Compound & Symmetry & System & Functional & Remark & Formation enthalpy [eV] \\
\hline
MgPbC2N4 & C2/m & neutral Mg vacancy, 32-atom cell, from the pure elements & PBEsol & doubtful: it includes the strain energy of another functional's geometry & 5.5 \\
Al$_3$Ga$_2$InN$_6$ & P3m1, no. 156 & neutral point defect Ga$_\text{Al}$ (site 1 of 3), 36-atom supercell, referenced to the pure elements & PBE+D3(BJ) & doubtful: it includes the strain energy of another functional's geometry & 1.7 \\
Al$_2$Ga$_2$GeO$_8$ & C2/m, no. 12 & neutral point defect Ge$_\text{i}$, 26-atom supercell, referenced to the pure elements & r²SCAN & - & 5.3 \\
α-quartz silica & - & neutral point defect O$_\text{i}$, supercell size: 27 atoms, chemical potential limit: O-rich & MACE-MPA-0 (machine-learned potential) & - & 2.0 \\
D019 YAl3 & P63/mmc & neutral Al interstitial, 24-atom cell, Al-rich & PBEsol & - & 3.7 \\
GeRuS & Pmn2$_1$, no. 31 & neutral point defect S$_\text{i}$, 24-atom supercell, referenced to the pure elements & r²SCAN & - & 4.0 \\
rutile germanium dioxide & P4$_2$/mnm, no. 136 & neutral point defect V$_\text{Ge}$, supercell size: 48 atoms, chemical potential limit: O-rich & PBEsol & - & 6.7 \\
CHf$_2$N & R$\bar{3}$m, no. 166 & neutral point defect V$_\text{C}$, 28-atom supercell, referenced to the pure elements & PBE & doubtful: it includes the strain energy of another functional's geometry & 2.2 \\